compound	case	theory	remark	infrared intensity (per cell, field normal to the surface) [km/mol]
amorphous SiO$_2$ slab bearing 4.1 OH per square nanometer of surface	band of the Si-O stretch of O bonded to Hf and Si (mixed with the bend of OH bonded to Hf and Si; the higher in wavenumber of 2 such; one mode per cell) at the reacting site after the step O-H* + O-Hf(OH)3* → (O)2Hf(OH)2* + H2O (earlier: HfCl4 binds at O-H and loses Cl as HCl, then H2O replaces the grafted group's Cl with OH, releasing HCl (three times)), simulation cell of 1.5 nm²	PBEsol	not checked against measurements; one small patch, and a learned potential made the glass; the product may have lower forms	300